DFT results

the Σ3 (111)[1-10] symmetric tilt grain boundary in CsCl-type NiAl, pulled along its normal at 0 K with the lateral lattice held, 32-site bicrystal 4.0 Å across at its narrowest with boundaries 14 Å apart, 450 eV cutoff by r2SCAN => mean lateral stress (at the highest normal stress, tension positive) 11.7 GPa, shear stress on the boundary plane (at the highest normal stress) 0.0 GPa